We ran GW (G₀W₀@r2SCAN) on GaSF (P3m1) and found that its calculated minimum direct band gap is 5.430 eV. We ran PET-OMat-S (machine-learned potential) on MoY2Ca3O9 (P-3m1) and found that its volume is 14.9 Å3/atom. When GaAlTe2 (Cm) (under biaxial strain of +1.5% in the (001) plane) is calculated with TM, the calculated minimum direct band gap is 1.010 eV. When Co2RhNiMg4Sb4 (I222) is calculated with r2SCAN, the electronic density of states near the Fermi level (within about 0.4 eV) is 0.419 states/eV per atom, the spin polarization around the Fermi energy is -9.24 % and the maximum spin magnetic moment on a single atom is 1.212 μB.